| compound | space group | functional | density of states within about 0.4 eV of the Fermi level [states/eV per atom] |
|---|---|---|---|
| Ti3GeN | Cmcm | r2SCAN meta-GGA | 0.518 |
| RuC2 | Pmmn | AM05 | 0.562 |